Calculations on an N atom (in C8H24N4Ta; bonded to 2 C and Ta, and to Hf of the surface) of the adsorbed product of the step O-H* + Ta(NMe2)5 → O-Ta(NMe2)4* + HNMe2 on HfO2 (amorphous, 6.7 surface OH per nm²) (at a coverage of 0.84/nm²) with r²SCAN ΔSCF on r²SCAN+rVV10 geometries (remark: not checked against measurements; one small patch, and a learned potential made the glass; the product may have lower forms) yield a ΔBE(N 1s) referenced to N with 2 C neighbors and one Ta neighbor in gaseous Ta(NMe2)5, 5-atom average of -0.03 eV, a ground-state (initial-state) contribution to the N 1s binding-energy shift relative to N bonded to 2 C and Ta in gaseous Ta(NMe2)5, averaged over 5 such atoms of 0.76 eV and a final-state component of the N 1s XPS shift relative to N with 2 C and Ta neighbors in gaseous pentakis(dimethylamido)tantalum, a mean over 5 such atoms of -0.79 eV.

Calculations on the band of the free N-H stretch of hydrogen-bonded NH2 bonded to Hf and Si (the lower in wavenumber of 2 such; one mode per cell) at the reacting site before the step N-H* + N-Hf(NH2)3* → (N)2Hf(NH2)2* + NH3 (earlier: HfCl4 binds at N-H and loses Cl as HCl, then NH3 replaces the grafted group's Cl with NH2, releasing HCl (three times)) on β-Si3N4(0001) covered with NH2 (6.0 nm⁻²) and NH (6.0 nm⁻²) (A_cell = 1.5 nm²) with PBEsol (remark: such values missed their lab check in r2SCAN+rVV10) yield a vibrational frequency in the harmonic approximation of 3397 cm-1.

Calculations on a free-standing 1.52 nm diameter [100] nanowire of ScAl (Pm-3m) (32 atoms per repeat, as Al16Sc16) with RPBE on rescaled r²SCAN geometries (remark: not checked against measurements) yield a formation energy per atom relative to the parent bulk crystal at 0 K of 0.429 eV atom⁻¹ and an effective surface energy γ_eff at 0 K (excess energy per nominal area) of 1.33 J m-2.

With r²SCAN with a full core hole, we obtain for a random O atom in a-InGaZnO4 (cooling rate 270 K/ps) (pristine) (remark: such values missed their lab check; a learned potential made the glass) a site-averaged O K-edge XANES onset energy (64 sites, 0.25 Mb cross-section criterion, 1 eV broadening, energy scale aligned with the measured ZnO peak) of 532.00 eV, a lowest O K-edge XAS onset energy among 64 sites (at a cross section of 0.25 Mb, broadened by 1 eV, aligned to the experimental ZnO peak) of 530.68 eV, a highest O K-edge XAS onset energy among 64 sites (at a cross section of 0.25 Mb, broadened by 1 eV, aligned to the experimental ZnO peak) of 532.78 eV, an O K-edge NEXAFS onset scatter (1σ, N = 64 sites) of 0.45 eV, a ⟨E_onset⟩ of O K-edge XAS over the 3 sites bound to 2 Ga and 1 Zn (σ = 0.25 Mb, 1 eV smearing, energy scale set by the measured ZnO peak) of 532.43 eV and a mean O K-edge NEXAFS onset of the 4 sites having 3 Ga as bonded neighbours (threshold of 0.25 Mb, spectra broadened by 1 eV and calibrated to the experimental peak of ZnO) of 532.56 eV.